Computed values

amorphous SiO2 with 4.1 OH per nm², reaction O-[C3H9Si]* + AlEt3 → O-AlEt2* + [C3H9Si]Et (AlEt3 = triethylaluminium) at a full inhibitor layer of (dimethylamino)trimethylsilane (bound by SiMe3(NMe2) + H* → SiC3H9* + C2H7N; 2.8 per nm²), 1.45 nm² cell by rev-vdW-DF2//r²SCAN+rVV10 (remark: not checked against measurements; one patch of a glass that a learned potential made; the slab has a lower form) → apparent barrier (transition state vs. separated reactants) 1.32 eV, energy barrier with respect to the adsorbed state 1.90 eV, reaction energy to the adsorbed products, relative to the separated reactants -1.73 eV, net reaction energy with reactants and products at infinite separation -1.27 eV